With PBEsol, we obtain for Ti3MoCo2Si3 (Amm2) (-1% biaxial strain in the (001) plane) a DOS within ~0.2 eV of E$_F$ of 0.550 states/eV per atom, a strain energy per atom of 2.980 meV atom⁻¹ and an avg. in-plane stress (+ = tension) of -3.722 GPa.

With SevenNet-l3i5 (machine-learned potential), we obtain for RbYIn$_2$Br$_6$ (R3, rhombohedral) an elastic modulus C$_{11}$ of 12.87 GPa, an elastic modulus C$_{12}$ of 10.19 GPa, an elastic modulus C$_{13}$ of 5.95 GPa, an elastic modulus C$_{33}$ of 6.57 GPa and an elastic modulus C$_{44}$ of 3.49 GPa.

Calculations on Sc3TiO (Pm-3m) with PBEsol (remark: not the ground state) yield a DOS within ~0.2 eV of E$_F$ of 1.294 states/eV per atom, a spin polarization near the Fermi level of -8.86 %, a Voigt–Reuss–Hill shear modulus of 47.46 GPa, a Young's modulus (Voigt–Reuss–Hill average) of 122.0 GPa, an elastic modulus C$_{11}$ of 131.0 GPa and an elastic modulus C$_{12}$ of 76.44 GPa.

Calculations on Nb$_3$VCrN$_5$ (R3m, rhombohedral) with PBEsol yield a magnetization M of 0.2 μ_B/atom.

With EAM (force field), we obtain for ZrPt6Ag (Amm2) a v$_t$ (polycrystal) of 1.316 km/s and a Debye temperature Θ$_D$ from the average sound velocity of 176.1 K.

Calculations on CoGe$_2$ (C2/m, monoclinic) with PBEsol yield an enthalpy of formation of -0.2 eV atom⁻¹.

With HISS+SOC, we obtain for Ba$_2$YLuAu$_2$Te$_6$ (C2/m, monoclinic) an electron effective mass of 0.63 m0.

With HSE06, we obtain for TiRhAgAl (I$\bar{4}$m2, tetragonal) (using the TiCoAgAl cell parameters) a DOS within ~0.2 eV of E$_F$ of 0.633 states/eV per atom and a mean carrier speed at the Fermi energy of 3.369 10⁵ m/s.

With MACE-MPA-0 (machine-learned potential), we obtain for MoNi$_4$Pd$_2$Zn (P$\bar{4}$m2, tetragonal) a wavenumber of the lowest-lying optical phonon at the Brillouin zone centre (negative if imaginary) of 106.2 cm^-1.

With PBEsol, we obtain for InAlO3 (Pm-3m) (remark: doubtful) a DOS within ~0.2 eV of E$_F$ of 0.303 states/eV per atom.

Calculations on V$_2$MoIr$_9$ (P4/mmm, tetragonal) with PBEsol yield a wavenumber of the lowest-lying optical phonon at the Brillouin zone centre (negative if imaginary) of 91.14 cm^-1.

With HSE12s, we obtain for Gd2Au2In (P4/mbm) a magnetization M of 3.0 μ_B/atom.